DFT results

| compound | symmetry | case | theory | mean density of states in a window of roughly ±0.4 eV centred on E<sub>F</sub> [states/eV per atom] |
|---|---|---|---|---|
| LaTa2Ir2 | I4/mmm | Ni substituting for Ir, 5.56% Ni | HSE06 hybrid DFT | 0.508 |